Within r2SCAN meta-GGA, rhombohedral GaLaO3 (-3% [0001] uniaxial strain) is found to have an elastic strain energy of 9.938 meV atom⁻¹ and a uniaxial stress σ (positive in tension) of -8.925 GPa.
AuGa5 in P-62m was studied in MS-B86bl, where its volume equals 17.9 Å³ per atom.
TiNbVW in F-43m (+1.5% biaxial strain in the (001) plane, other dimensions held) was studied in HSE06 hybrid DFT, where its DOS near E_F (about ±0.2 eV) equals 1.333 states/eV per atom, its average electron speed at the Fermi level equals 4.432 10⁵ m/s, its elastic strain energy equals 8.983 meV atom⁻¹ and its mean in-plane stress (negative in compression) equals 5.925 GPa.
HfSnSi2O8 in P2/m was studied in DFT (PBEsol), where its formation energy from the elements equals -2.62 eV per atom.
Within HSE06 hybrid DFT, Ga3B2As5 in I-4m2 is found to have a calculated minimum direct band gap of 0.969 eV.
CuNi2Ru in P-6m2 (biaxial ε_∥ = -0.5%, (11-20) plane) was studied in HSE03, where its volume equals 11.7 Å³ per atom.
Within SCAN, ZnCuScMg in F-43m is found to have a calculated energy band gap of 0.00 eV.
Within HSE06 hybrid DFT, GaMn in Cmcm is found to have a net spin moment of 1.92 μB/atom.